DFT results

* orthorhombic (Pca2_1) ZrO$_2$(111) ferroelectric capacitor with Ru(0001) electrodes at zero bias, 6 cation planes thick, hcp Ru strained to fit the film, abrupt single-domain model, polarization counted from cubic fluorite, with 1/2 O removed and 1/2 N added for each outermost cation at its top interface, polarized away from the top interface: RPBE on r²SCAN+rVV10 geometries (remark: not checked against measurements; includes any change in the interface's reconstruction) energy change from the stoichiometric interface (relative to O2 and N2 at 0 K, uncorrected) 2.28 eV per O replaced
* a shorted capacitor of polar (Pca21) HfO2 (111) between Ru(0001) electrodes, 6 cation planes thick, hcp Ru strained to fit the film, abrupt single-domain model, polarization counted from cubic fluorite, with 1/2 O removed and 1/2 N added for each outermost cation at its top interface, polarized away from the top interface: r²SCAN+rVV10 (remark: not checked against measurements; includes any change in the interface's reconstruction) energy change from the stoichiometric interface (relative to O2 and N2 at 0 K, uncorrected) 2.33 eV per O replaced
* a shorted capacitor of polar (Pca21) Hf0.5Zr0.5O2 (001) between Ti-ended TiN(111) electrodes, 8 cation planes thick, ordered alloy, rock-salt TiN strained to fit the film, abrupt single-domain model, polarization counted from cubic fluorite, with 1/2 O removed and 1/2 N added for each outermost cation at its top interface, polarized toward the top interface: LDA on r²SCAN+rVV10 geometries (remark: not checked against measurements; the film became distorted at an interface; the reference film became distorted at an interface; includes any change in the interface's reconstruction) energy change from the stoichiometric interface (relative to O2 and N2 at 0 K, uncorrected) 1.87 eV per O replaced